{"formula": "Sc16Ge15MoO56", "sg": "R-3m", "xc": "DFT-r2SCAN", "calculated Eg [eV]": 0.7}
{"formula": "ordered Cd0.5Zn0.5Te", "sg": "#122", "xc": "TASK", "calculated Eg [eV]": 2.2}
{"formula": "EuNiIn5 intermetallic", "sg": "#123", "case": "O in an interstitial position", "xc": "DFT-r2SCAN", "binding energy of a single interstitial O atom [eV]": 2.18, "lattice volume expansion due to a single oxygen interstitial [Å^3]": 14.5, "change in total magnetization of the cell upon insertion of one O atom [μB]": 0.00}
{"formula": "defect chalcopyrite In2HgTe4", "sg": "#82", "xc": "DFT-r2SCAN", "total magnetic moment per atom [μB per atom]": 0.0}
{"formula": "Zr2Co2In intermetallic", "sg": "#127", "xc": "DFT-r2SCAN", "E_f [eV atom⁻¹]": -0.3}
{"formula": "niobium iron phosphide Nb4FeP", "sg": "#124", "xc": "DFT-r2SCAN", "maximum magnetic moment on an individual atom [μB]": 1.83, "saturation magnetization [T]": 0.16, "magnitude of the spin polarization at the Fermi level [%]": 1, "ferromagnetic stabilization energy relative to the lowest competing magnetic order [meV per magnetic atom]": 17}
{"formula": "Na5GdMo4O16", "sg": "I41/a", "xc": "DFT-HSE06", "calculated Eg [eV]": 5.4}
{"formula": "Sr2Sb2O5", "sg": "#11", "xc": "DFT-HSE06", "calculated Eg [eV]": 3.1}
{"formula": "Ca3Sb2O", "sg": "Cmcm", "xc": "r2SCAN+rVV10", "bulk modulus B0 [GPa]": 49}
{"formula": "LiPd2Tl intermetallic", "sg": "#139", "xc": "DFT-r2SCAN", "G [GPa]": 37, "elastic modulus [GPa]": 99}
{"formula": "Fe8Ir intermetallic", "sg": "#139", "xc": "DFT-r2SCAN", "atomic volume [Å^3/atom]": 12}
{"formula": "tantalum aluminum carbide Ta5Al3C", "sg": "#193", "xc": "DFT (LDA)", "ρ [g/cm3]": 12.36, "signed distance to the hull of all other phases (positive above) [meV atom⁻¹]": 40, "DOS at the Fermi level [per eV per atom]": 0.31}
{"formula": "titanium tantalum carbide Ti4TaC4", "sg": "#87", "case": "(001) surface", "xc": "DFT-r2SCAN", "remark": "on (001), N next to Ta, H to C and Ta", "energy barrier for NH3 dissociation from the molecularly adsorbed state (r²SCAN) [eV]": 0.90, "TS energy for NH3 bond scission calculated with the r2SCAN meta-GGA [eV]": -0.161}
{"formula": "Ta3MnRu4 intermetallic", "sg": "#123", "case": "(100) surface", "xc": "DFT-r2SCAN", "remark": "on the TaMnRu2 side of (100), O next to Ta, H to Ru and Ta", "energy barrier for H2O dissociation from the molecularly adsorbed state (r²SCAN) [eV]": 0.33, "TS energy for H2O bond scission calculated with the r2SCAN meta-GGA [eV]": -0.705}
{"formula": "Mg2ScSbO6", "sg": "R3", "xc": "DFT-HSE06", "calculated lowest direct bandgap [eV]": 5.79, "calculated Eg^SOC [eV]": 5.71}
{"formula": "potassium copper oxide KCu3O4", "sg": "#65", "xc": "DFT-r2SCAN", "ρ [g/cm3]": 4.18, "signed distance to the hull of all other phases (positive above) [meV atom⁻¹]": 63, "cohesive energy [eV atom⁻¹]": 3.89, "DOS at the Fermi level [per eV per atom]": 0.02}